Calculated properties

| formula | space group | theory | magnetization M [μB/atom] |
|---|---|---|---|
| SrThRu8P24 | Pm-3, No. 200 | r2SCAN | 0.00 |
| SrScS2 | R-3m | r2SCAN | 0.00 |